crystal; space group; method; result
cubic Cd3 Ge1 N1; Pm-3m; DFT (r2SCAN); "density 7.372 g/cm^3; average nearest-neighbour interatomic distance 2.475 angstrom; unit-cell edge length a 4.571 angstrom; average of the 2 shortest interatomic distances from the Cd site 2.285 angstrom"
Zr2NiAl; Pmm2; DFT-PBEsol; "speed of sound (shear waves, polycrystal) 2.070 km s⁻¹; Debye temperature derived from elastic moduli 268.0 K"